Simulation summary

mBEEF gives ordered Ta0.5Nb0.5Ir3 (P-3m1, trigonal) (2/2 SL) a calculated band-gap energy of 0.00 eV. r2SCAN predicts that Ba2PtCuSb2 (barium platinum copper antimonide) (P-6m2, hexagonal) has a calculated band-gap energy of 0.00 eV.